First-principles data

r²SCAN+U gives GaNiFrF$_6$ in Imma a F 2p electron count per atom (filled states) of 5.7 and an occupied F 2p band center relative to the valence band maximum of -3.24 eV. r2SCAN gives AgCuPd in C2/m a Pd 4d electron count per atom (filled states) of 9.5, a normalized first moment of the occupied Pd 4d projected density of states about E$_F$ of -2.43 eV, a Cu 3d electron count per atom (filled states) of 9.8, a normalized first moment of the occupied Cu 3d projected density of states about E$_F$ of -2.30 eV, an Ag 4d electron count per atom (filled states) of 9.8 and a normalized first moment of the occupied Ag 4d projected density of states about E$_F$ of -4.73 eV. r2SCAN gives Al$_6$Ga$_5$La$_3$ in Pmmn a La 5d electron count per atom (filled states) of 2.3, a normalized first moment of the occupied La 5d projected density of states about E$_F$ of -2.38 eV, a La 4f electron count per atom (filled states) of 0.2, a normalized first moment of the occupied La 4f projected density of states about E$_F$ of -1.55 eV, a Ga 4s electron count per atom (filled states) of 1.1 and a normalized first moment of the occupied Ga 4s projected density of states about E$_F$ of -6.68 eV. r2SCAN gives AgIr$_2$Y$_3$ in P4/mmm an Y 4d electron count per atom (filled states) of 2.1, a normalized first moment of the occupied Y 4d projected density of states about E$_F$ of -2.66 eV, an Ir 5d electron count per atom (filled states) of 8.1, a normalized first moment of the occupied Ir 5d projected density of states about E$_F$ of -2.66 eV, an Ag 4d electron count per atom (filled states) of 9.8 and a normalized first moment of the occupied Ag 4d projected density of states about E$_F$ of -5.27 eV. r²SCAN+rVV10 predicts that C10H4N2S6 in P-1 has a S 3p electron count per atom (filled states) of 3.7 and an occupied S 3p band center relative to the valence band maximum of -4.89 eV. r2SCAN predicts that Sc11Sb3O24 in P1 has an O 2p electron count per atom (filled states) of 5.0 and an occupied O 2p band center relative to the valence band maximum of -1.98 eV. r2SCAN gives Ba$_2$PdP$_2$O$_8$ in C2/m a Ba 5p electron count per atom (filled states) of 5.9, an occupied Ba 5p band center relative to the valence band maximum of -11.00 eV, a Pd 4d electron count per atom (filled states) of 8.6, an occupied Pd 4d band center relative to the valence band maximum of -1.35 eV, a P 3p electron count per atom (filled states) of 1.1 and an occupied P 3p band center relative to the valence band maximum of -5.65 eV. r2SCAN gives BiSn$_3$Zn$_4$Ba$_2$ in P$\bar{4}$m2 a Ba 5p electron count per atom (filled states) of 6.0, a normalized first moment of the occupied Ba 5p projected density of states about E$_F$ of -14.08 eV, a Zn 3d electron count per atom (filled states) of 10, a normalized first moment of the occupied Zn 3d projected density of states about E$_F$ of -7.65 eV, a Sn 5s electron count per atom (filled states) of 1.7 and a normalized first moment of the occupied Sn 5s projected density of states about E$_F$ of -7.41 eV. r²SCAN+rVV10 gives C$_{11}$H$_{14}$O$_2$S in P2$_1$ a S 3p electron count per atom (filled states) of 2.8 and an occupied S 3p band center relative to the valence band maximum of -4.38 eV. r2SCAN gives Ti$_3$CO$_2$ in Fddd a Ti 3d electron count per atom (filled states) of 2.6, a normalized first moment of the occupied Ti 3d projected density of states about E$_F$ of -3.55 eV, a C 2p electron count per atom (filled states) of 3.3, a normalized first moment of the occupied C 2p projected density of states about E$_F$ of -4.50 eV, an O 2p electron count per atom (filled states) of 5.0 and a normalized first moment of the occupied O 2p projected density of states about E$_F$ of -7.26 eV. r²SCAN+rVV10 predicts that HfMnBa2Te5 in Cmc21 has a Ba 5p electron count per atom (filled states) of 6.0, an occupied Ba 5p band center relative to the valence band maximum of -13.13 eV, a Mn 3d electron count per atom (filled states) of 5.4, an occupied Mn 3d band center relative to the valence band maximum of -2.92 eV, a Hf 5d electron count per atom (filled states) of 2.7 and a Te 5s electron count per atom (filled states) of 1.8. r2SCAN predicts that Zn$_2$CdNa$_2$O$_4$ in C2/m has a Cd 4d electron count per atom (filled states) of 9.9, an occupied Cd 4d band center relative to the valence band maximum of -6.82 eV, a Zn 3d electron count per atom (filled states) of 9.9, an occupied Zn 3d band center relative to the valence band maximum of -5.08 eV, an O 2p electron count per atom (filled states) of 5.3 and an occupied O 2p band center relative to the valence band maximum of -2.14 eV. r²SCAN+U+rVV10 gives MnHoCsCl6 in P312 a Cs 5p electron count per atom (filled states) of 6.0, an occupied Cs 5p band center relative to the valence band maximum of -6.52 eV, a Ho 5d electron count per atom (filled states) of 1.7, a Mn 3d electron count per atom (filled states) of 5.2, an occupied Mn 3d band center relative to the valence band maximum of -2.53 eV and a Cl 3p electron count per atom (filled states) of 5.6. r2SCAN gives Al$_2$Cu$_9$La in I4$_1$/amd an Al 3p electron count per atom (filled states) of 2.8 and a normalized first moment of the occupied Al 3p projected density of states about E$_F$ of -3.58 eV. r2SCAN predicts that AuPd$_3$Ca$_2$Si$_4$ in P$\bar{4}$m2 has a Pd 4d electron count per atom (filled states) of 9.3, a normalized first moment of the occupied Pd 4d projected density of states about E$_F$ of -3.81 eV, an Au 5d electron count per atom (filled states) of 9.6, a normalized first moment of the occupied Au 5d projected density of states about E$_F$ of -5.72 eV, a Si 3p electron count per atom (filled states) of 3.2 and a normalized first moment of the occupied Si 3p projected density of states about E$_F$ of -3.52 eV. r2SCAN gives La8Ge5S in I-4 a Ge 4p electron count per atom (filled states) of 3.0, a normalized first moment of the occupied Ge 4p projected density of states about E$_F$ of -1.65 eV, a S 3p electron count per atom (filled states) of 4.6 and a normalized first moment of the occupied S 3p projected density of states about E$_F$ of -4.45 eV. r²SCAN+rVV10 predicts that C$_{16}$H$_{11}$N$_3$ in P$\bar{1}$ has a C 2p electron count per atom (filled states) of 2.8, an occupied C 2p band center relative to the valence band maximum of -4.66 eV, a H 1s electron count per atom (filled states) of 0.7, an occupied H 1s band center relative to the valence band maximum of -5.78 eV, a N 2p electron count per atom (filled states) of 3.3 and an occupied N 2p band center relative to the valence band maximum of -3.89 eV. r2SCAN gives ScCuSrS$_3$ in P2$_1$/m a Cu 3d electron count per atom (filled states) of 9.7, an occupied Cu 3d band center relative to the valence band maximum of -2.27 eV, a Sc 3d electron count per atom (filled states) of 1.6, a S 3p electron count per atom (filled states) of 5.0 and an occupied S 3p band center relative to the valence band maximum of -3.39 eV. r²SCAN+U gives MnSr$_2$TlO$_5$ in P4/mmm a Tl 6s electron count per atom (filled states) of 1.0, an occupied Tl 6s band center relative to the valence band maximum of -5.45 eV, a Tl 6p electron count per atom (filled states) of 0.8, an occupied Tl 6p band center relative to the valence band maximum of -2.67 eV, a Mn 3d electron count per atom (filled states) of 4.9 and an occupied Mn 3d band center relative to the valence band maximum of -3.64 eV. r2SCAN predicts that TlTiF5 in Imma has a F 2p electron count per atom (filled states) of 5.5 and an occupied F 2p band center relative to the valence band maximum of -3.04 eV. r²SCAN+rVV10 gives ordered Mg$_{0.25}$Cd$_{0.75}$Se in P$\bar{4}$3m a Cd 4d electron count per atom (filled states) of 10, an occupied Cd 4d band center relative to the valence band maximum of -7.65 eV, a Se 4p electron count per atom (filled states) of 5.2 and an occupied Se 4p band center relative to the valence band maximum of -1.82 eV. r2SCAN gives Mn2Pd5Au5 in C2/m a Mn 3d electron count per atom (filled states) of 5.4, a normalized first moment of the occupied Mn 3d projected density of states about E$_F$ of -3.29 eV, a Pd 4d electron count per atom (filled states) of 9.4, a normalized first moment of the occupied Pd 4d projected density of states about E$_F$ of -2.43 eV, an Au 5d electron count per atom (filled states) of 9.7 and a normalized first moment of the occupied Au 5d projected density of states about E$_F$ of -4.52 eV. r2SCAN gives RhHfY in Pnma an Y 4d electron count per atom (filled states) of 2.0, a normalized first moment of the occupied Y 4d projected density of states about E$_F$ of -1.95 eV, a Hf 5d electron count per atom (filled states) of 2.9, a normalized first moment of the occupied Hf 5d projected density of states about E$_F$ of -2.06 eV, a Rh 4d electron count per atom (filled states) of 8.3 and a normalized first moment of the occupied Rh 4d projected density of states about E$_F$ of -2.96 eV. r²SCAN+U gives AlNiTeO$_6$ in P4$_2$nm a Te 5p electron count per atom (filled states) of 1.3, an occupied Te 5p band center relative to the valence band maximum of -6.05 eV, an O 2p electron count per atom (filled states) of 5.0 and an occupied O 2p band center relative to the valence band maximum of -3.22 eV.